Simulation summary

According to r²SCAN+rVV10, W on Mo's site beside O on S's site in free-standing monolayer 2H-MoS2 has a thermodynamically stable charge state with the Fermi level at mid-gap of 0.00 e.

At the rev-vdW-DF2 level, a single Ag atom adsorbed on a suspended 2H-WSe$_2$ monolayer shows a thermodynamically stable charge state with the Fermi level at mid-gap of 0.00 e.

At the rev-vdW-DF2 level, Fe substitutional at the S site of freestanding single-layer 2H-WS$_2$ shows a thermodynamically stable charge state with the Fermi level at mid-gap of 0.00 e.

At the HSE06 level, Te_i (intralayer) in free-standing monolayer 2H-MoTe$_2$ shows a thermodynamically stable charge state with the Fermi level at mid-gap of 0.00 e, a maximum stable defect charge q$_{max}$ of 1 e and a lowest stable charge state of -1 e.

At the r²SCAN+rVV10 level, Na substitutional at the In site of freestanding single-layer InSe (remark: a further charge may be stable) shows a thermodynamically stable charge state with the Fermi level at mid-gap of 0.00 e.

According to r²SCAN+rVV10, Bi adsorbed on free-standing monolayer 1T-SnSe$_2$ (remark: a further charge may be stable) has a thermodynamically stable charge state with the Fermi level at mid-gap of 1 e.

According to HSE06, Sn on B's site beside a vacancy of N in free-standing monolayer h-BN has a thermodynamically stable charge state with the Fermi level at mid-gap of 0.00 e, a maximum stable defect charge q$_{max}$ of 1 e and a lowest stable charge state of -1 e.

According to rev-vdW-DF2, Ga-site vacancy in a freestanding two-dimensional GaSe monolayer has a thermodynamically stable charge state with the Fermi level at mid-gap of -1 e.

At the dielectric-dependent range-separated hybrid r²SCAN level, the Mo_Se substitution with a neighbouring V_Se on the far side of free-standing 1L 2H-MoSe$_2$ shows a thermodynamically stable charge state with the Fermi level at mid-gap of 0.00 e, a maximum stable defect charge q$_{max}$ of 1 e and a lowest stable charge state of -1 e.

At the r²SCAN+rVV10 level, N on Cl's site in free-standing monolayer ZrNCl (β) shows a thermodynamically stable charge state with the Fermi level at mid-gap of 0.00 e.

At the r²SCAN+rVV10 level, Ti adsorbed on free-standing monolayer 1T-HfS$_2$ (remark: a further charge may be stable) shows a thermodynamically stable charge state with the Fermi level at mid-gap of 1 e.

At the rev-vdW-DF2 level, a vacancy on an outer site of N in free-standing monolayer WSi2N4 shows a thermodynamically stable charge state with the Fermi level at mid-gap of -1 e.